DFT results

| Crystal | Symmetry | System | Functional | Result |
|---|---|---|---|---|
| Cd$_2$ZnHgS$_4$ | Pm, No. 6 | m/n superlattice, m = 1, n = 1 | r²SCAN | mean distance from Hg to its 4 nearest neighbours 2.564 Å; mean distance from Zn to its 4 nearest neighbours 2.382 Å |
| CdHgZn$_4$Se$_2$Te$_4$ | C222, No. 21 | m/n superlattice, m = 1, n = 1 | r²SCAN | mean distance from Hg to its 4 nearest neighbours 2.844 Å |